Sn(NMe2)4 adsorbed on a free monolayer of h-BN, undissociated, 0.74 molecules/nm²
functional: r2SCAN+rVV10
smallest interatomic distance between non-bonded adsorbate H and surface B atoms: 2.65 Å
largest change in C–H bond distance upon adsorption: 0.012 Å
largest change in Sn–N bond distance upon adsorption: 0.010 Å